{"formula": "ScAuSi", "sg": "P-6m2", "xc": "r2SCAN meta-GGA", "net magnetization [Bohr magnetons per atom]": 0.0}